DFT results

1. monoclinic FeKSe₂ (C2/c), Mn_Fe, 1/8 substitution: DFT-LDA (remark: doubtful: it includes the strain energy of another functional's geometry) energy of substitution -0.15 eV
2. monoclinic Ge₃Si (P2₁/m), As_Ge (site 4 of 6), 1/24 substitution: DFT (PBEsol) energy of substitution 0.39 eV
3. tetragonal AgTi₃ (P4/nmm), Au_Ag, 1/8 substitution: DFT (PBEsol) energy of substitution -0.63 eV
4. chalcopyrite As₂CdGe, Ag_Ge, 1/8 substitution: MACE-MPA-0 (machine-learned potential) energy of substitution 1.27 eV
5. trigonal Fe₂Si₃ (P3̄m1), Ru_Fe, 1/18 substitution: PET-OMat-S (machine-learned potential) energy of substitution 0.30 eV
6. hexagonal AsHfPTi (P6̄m2), Sc_Hf, 1/8 substitution: optB88-vdW (remark: doubtful: it includes the strain energy of another functional's geometry) energy of substitution -0.59 eV
7. Mg5YPt (Cmcm), Cu substituting for Pt, 1 in 6: MACE-MPA-0 (machine-learned potential) energy of substitution 2.11 eV
8. trigonal NbS₈Se₂Sn₄ (P3̄m1), Bi_Sn (next to 3 S and 3 Se), 1/16 substitution: PET-OMat-S (machine-learned potential) (remark: doubtful: it includes the strain energy of another functional's geometry) energy of substitution 1.03 eV
9. trigonal Cd₃O₈Zn₅ (P3m1), Ni_Zn (site 5 of 5), 1/15 substitution: vdW-DF-cx (remark: doubtful: it includes the strain energy of another functional's geometry) energy of substitution 2.44 eV
10. Cu3Au-type Ni₃Sn, Ga_Ni, 1/24 substitution: hybrid DFT (HSE06) (remark: doubtful: it includes the strain energy of another functional's geometry) energy of substitution -0.38 eV
11. orthorhombic Mo₂Se₈TaW (Imm2), vanadium on the Mo site, 1/4 substitution: r2SCAN+D3(BJ) (remark: doubtful: the cells may differ in a second way, such as a distortion that only some of them made, so their differences needn't come from the stated change) energy of substitution 0.05 eV
12. CdP2 (Pna21), Tl substituting for Cd, 1 in 8: DFT (r2SCAN) energy of substitution 1.44 eV
13. tetragonal MgNiSi (P4/nmm), Au_Ni, 1/8 substitution: SevenNet-0 (machine-learned potential) energy of substitution 1.09 eV
14. PtSe2, Al substituting for Pt in a sheet, 1 in 12: DFT (PBEsol) energy of substitution -0.39 eV
15. orthorhombic HfO₃Sr (Pnma), Ba_Sr, 1/8 substitution: AM05 (remark: doubtful: it includes the strain energy of another functional's geometry) energy of substitution 0.20 eV
16. trigonal Cd₅MgSe₂Te₄ (P3m1), Sb_Te (site 3 of 4), 1/12 substitution: MACE-MPA-0 (machine-learned potential) energy of substitution 1.41 eV
17. KF (Pm-3m), Br substituting for F, 1 in 16: DFT (r2SCAN) energy of substitution 3.02 eV
18. tetragonal Ga₂MoTi₂ (P4/mbm), Zn_Ga, 1/12 substitution: DFT (PBEsol) energy of substitution 1.12 eV
19. orthorhombic Al₂As₇Ga₆Sb (Pmm2), S_As (site 3 of 4), 1/14 substitution: mBEEF (remark: doubtful: it includes the strain energy of another functional's geometry) energy of substitution 0.67 eV
20. hexagonal Ag₃CaGa₂ (P6/mmm), Si_Ga, 1/12 substitution: DFT-LDA (remark: doubtful: it includes the strain energy of another functional's geometry) energy of substitution 0.41 eV
21. TiNbAl2 (I-4m2), Sn substituting for Al (site 1 of 2), 1 in 18: PET-OMat-S (machine-learned potential) energy of substitution 0.28 eV
22. rock-salt AsIn, Te_As, 1/16 substitution: SCAN (remark: doubtful: it includes the strain energy of another functional's geometry) energy of substitution -0.46 eV
23. trigonal CdS₃SeZn₃ (P3m1), Hg_Cd (next to 4 S), 1/8 substitution: r2SCAN+D3(BJ)-ATM energy of substitution 1.19 eV
24. tetragonal Sc₅Se₄ (I4/m), Br_Se, 1/12 substitution: DFT (PBEsol) energy of substitution 1.17 eV